Simulation summary

Within G0W0@ωB97X-D3(BJ)//ωB97X-D3(BJ), gaseous GaH2(OSiMe3) (name: dihydrido(trimethylsiloxo)gallium) (remark: not checked against measurements) is found to have a vertical ionization energy from occupied level 14 (counted from the HOMO, degenerate levels as one) of 29.5 eV.

Within G0W0@ωB97X-D3(BJ)//ωB97X-D3(BJ), gaseous GaMe2(NiPr2) (name: (diisopropylamido)dimethylgallium) (remark: not checked against measurements) is found to have a vertical ionization energy from occupied level 14 (counted from the HOMO, degenerate levels as one) of 19.6 eV, a vertical ionization energy from occupied level 15 (counted from the HOMO, degenerate levels as one) of 21.8 eV, a vertical ionization energy from occupied level 16 (counted from the HOMO, degenerate levels as one) of 22.0 eV, a vertical ionization energy from occupied level 17 (counted from the HOMO, degenerate levels as one) of 22.3 eV, a vertical ionization energy from occupied level 18 (counted from the HOMO, degenerate levels as one) of 22.8 eV and a vertical ionization energy from occupied level 19 (counted from the HOMO, degenerate levels as one) of 24.8 eV.

gaseous GaMe2(NSi2H6) (name: (disilylamido)dimethylgallium) was studied in G0W0@ωB97X-D3(BJ)//ωB97X-D3(BJ) (remark: not checked against measurements), where its vertical ionization energy from occupied level 14 (counted from the HOMO, degenerate levels as one) equals 22.0 eV, its vertical ionization energy from occupied level 15 (counted from the HOMO, degenerate levels as one) equals 22.2 eV, its vertical ionization energy from occupied level 16 (counted from the HOMO, degenerate levels as one) equals 24.9 eV, its vertical ionization energy from occupied level 17 (counted from the HOMO, degenerate levels as one) equals 25.9 eV and its vertical ionization energy from occupied level 18 (counted from the HOMO, degenerate levels as one) equals 26.1 eV.

Within G0W0@ωB97X-D3(BJ)//ωB97X-D3(BJ), gaseous InMe3(PMe3) (name: trimethyl(trimethylphosphine)indium) (remark: not checked against measurements) is found to have a vertical ionization energy from occupied level 14 (counted from the HOMO, degenerate levels as one) of 22.5 eV, a vertical ionization energy from occupied level 15 (counted from the HOMO, degenerate levels as one) of 23.2 eV and a vertical ionization energy from occupied level 16 (counted from the HOMO, degenerate levels as one) of 24.9 eV.

gaseous GeF4(NMe3) (name: tetrafluoro(trimethylamine)germanium) was studied in G0W0@ωB97X-D3(BJ)//ωB97X-D3(BJ) (remark: not checked against measurements), where its vertical ionization energy from occupied level 14 (counted from the HOMO, degenerate levels as one) equals 21.5 eV, its vertical ionization energy from occupied level 15 (counted from the HOMO, degenerate levels as one) equals 24.3 eV, its vertical ionization energy from occupied level 16 (counted from the HOMO, degenerate levels as one) equals 30.4 eV, its vertical ionization energy from occupied level 17 (counted from the HOMO, degenerate levels as one) equals 35.2 eV and its vertical ionization energy from occupied level 18 (counted from the HOMO, degenerate levels as one) equals 36.4 eV.

Within G0W0@ωB97X-D3(BJ)//ωB97X-D3(BJ), gaseous InCl2(NHtBu) (name: (tert-butylamido)dichloroindium) (remark: not checked against measurements) is found to have a vertical ionization energy from occupied level 14 (counted from the HOMO, degenerate levels as one) of 18.7 eV, a vertical ionization energy from occupied level 15 (counted from the HOMO, degenerate levels as one) of 22.7 eV, a vertical ionization energy from occupied level 16 (counted from the HOMO, degenerate levels as one) of 23.9 eV, a vertical ionization energy from occupied level 17 (counted from the HOMO, degenerate levels as one) of 24.4 eV, a vertical ionization energy from occupied level 18 (counted from the HOMO, degenerate levels as one) of 25.6 eV and a vertical ionization energy from occupied level 19 (counted from the HOMO, degenerate levels as one) of 25.6 eV.

Within G0W0@ωB97X-D3(BJ)//ωB97X-D3(BJ), gaseous GaH2(OtBu) (name: (tert-butoxo)dihydridogallium) (remark: not checked against measurements) is found to have a vertical ionization energy from occupied level 14 (counted from the HOMO, degenerate levels as one) of 26.4 eV and a vertical ionization energy from occupied level 15 (counted from the HOMO, degenerate levels as one) of 30.1 eV.